Computed values

With DLPNO-CCSD(T)/CBS//B3LYP-D4 plus ωB97M-V/SMD solvation, we obtain for the aqueous cleavage of the Ge-Sn bond of GeH3-SnH3 (a cluster model of GeSn) by OH⁻ (3 further explicit waters, etchant at 1 mol/L, direct path with no adduct) (remark: this method missed its lab check) a Gibbs free energy of activation ΔG‡ at 25 °C for the greatest climb from the reactants or any previously reached minimum of 108.2 kJ mol⁻¹ and a log10 of the per-bond transition state theory rate in s⁻¹ at 25 °C in 1 M etchant of -6.2.
Calculations on the aqueous reaction of water with the GeO2 model cluster GeCl3-OGeH3 that breaks the Ge–O bond (pure water, 3 explicit water molecules added, via the associative pathway) with r²SCAN-D4/SMD//B3LYP-D4 (remark: this method missed its lab check; the vibrations don't confirm a saddle) yield a Gibbs free energy of activation ΔG‡ at 25 °C for the greatest climb from the reactants or any previously reached minimum of 37.0 kJ mol⁻¹ and a log10 k (Eyring, per bond, k in s⁻¹, 25 °C, pure water) of 6.3.
With DLPNO-CCSD(T)/CBS//B3LYP-D4 plus ωB97M-V/SMD solvation, we obtain for the aqueous cleavage of the Si-Cl bond of Si(OSiH3)(OH)2-Cl (a cluster model of SiO2 with leftover Cl) by water (helped by HF) (plus 3 explicit H2O, etchant conc. 1 M, proceeding associatively) (remark: this method missed its lab check) a Gibbs free energy of activation ΔG‡ at 25 °C for the greatest climb from the reactants or any previously reached minimum of 54.8 kJ mol⁻¹ and a log10 of the per-bond transition state theory rate in s⁻¹ at 25 °C in 1 M etchant of 3.2.
Calculations on the cleavage of the Si–C bond in Si(OH)3-CH2SiH3 (model cluster for SiC or SiCO) by aqueous F⁻ (plus 2 explicit H2O, etchant conc. 1 M, proceeding associatively) with PBE0-D3(BJ)/SMD//B3LYP-D4 (remark: this method missed its lab check) yield a Gibbs free energy of activation ΔG‡ at 25 °C for the greatest climb from the reactants or any previously reached minimum of 120.5 kJ mol⁻¹ and a log10 of the per-bond transition state theory rate in s⁻¹ at 25 °C in 1 M etchant of -8.3.
Calculations on the aqueous oxidation of the Si-Si bond of SiF-Si at a corner of a ten-atom cage cut from silicon and capped with H, as on a (111) face (a cluster model of silicon) by H2O2 (stepwise oxidation mechanism, 3 additional explicit waters, etchant concentration 1 mol/L) with PBE0-D3(BJ)/SMD//B3LYP-D4 (remark: this method missed its lab check) yield a Gibbs free energy of activation ΔG‡ at 25 °C for the greatest climb from the reactants or any previously reached minimum of 74.0 kJ mol⁻¹ and a log10 of the per-bond transition state theory rate in s⁻¹ at 25 °C in 1 M etchant of -0.2.
Calculations on the aqueous cleavage of the Si-O bond of SiF2-O in the ring SiF2O(SiH2O)3 (a cluster model of SiO2) by water (pure water, 3 explicit water molecules added, via the associative pathway) with ωB97M-V/SMD//B3LYP-D4 (remark: this method missed its lab check) yield a Gibbs free energy of activation ΔG‡ at 25 °C for the greatest climb from the reactants or any previously reached minimum of 45.4 kJ mol⁻¹ and a log10 k (Eyring, per bond, k in s⁻¹, 25 °C, pure water) of 4.8.
Calculations on the Si-N cleavage reaction in the SiN_x wet etch by aqueous HF (model cluster Si(NHSiH3)(OH)2-NHSiH3) (plus 3 explicit H2O, etchant conc. 1 M, proceeding associatively) with ωB97M-V/SMD//B3LYP-D4 (remark: this method missed its lab check; another path, with a much lower barrier, may be taken instead; ωB97M-V's Si-N barriers are far below those from measured etch rates) yield a Gibbs free energy of activation ΔG‡ at 25 °C for the greatest climb from the reactants or any previously reached minimum of 52.4 kJ mol⁻¹, a log10 of the per-bond transition state theory rate in s⁻¹ at 25 °C in 1 M etchant of 3.6 and a per-bond log_10(k_TST/L mol⁻¹ s⁻¹) at 25 °C in the dilute limit of 3.6.
Calculations on HF-induced splitting of Sc(OH)2(H2O)-OSc(OH)2(H2O) (Sc2O3 model cluster) at its Sc–O bond under aqueous conditions (extra explicit waters: 3, etchant: 1 M, path: new group binds to the metal first) with PBE0-D3(BJ)/SMD//B3LYP-D4 (remark: this method missed its lab check; the metal has fewer neighbors than in many solids, so may react far more easily than its film; the metal may hold too few waters; ωB97M-V's barriers on metals are below measured ones; forms with a further bridge, which can be much lower, were left out) yield a Gibbs free energy of activation ΔG‡ at 25 °C for the greatest climb from the reactants or any previously reached minimum of 48.3 kJ mol⁻¹ and a log10 of the per-bond transition state theory rate in s⁻¹ at 25 °C in 1 M etchant of 4.3.